Compound, Symmetry, Method, Theoretical band gap [eV], observed
SrY3Co, Pm-3m, r²SCAN, 0.00, -
CuMgP2O7, P21/c, HSE06, 4.30, -
AgCd2GaS4, I-42m, HSE06, 2.10, "AgCd2GaS4 (orthorhombic, Pmn21): optical gap 2.15 eV (300 K)"
CeAgVO5, C2/c, HSE06, 3.19, -
Na3In2GaO6, C2/m, HSE06, 3.90, -
Ca2Pd2Au, C2/c, r²SCAN, 0.00, -
Cs3CaGe2Br9, P-3m1, HSE06, 2.80, -
Zr4CS, C2/m, r²SCAN, 0.00, -
Hf2V3Rh, R-3m, r²SCAN, 0.00, -
Ag3FeF7, Cm, r2SCAN+U, 0.25, -
Li2Fe3SnO8, Cc, HSE06, 1.23, -
BaSr2CrO5, I4/mcm, HSE06, 3.21, -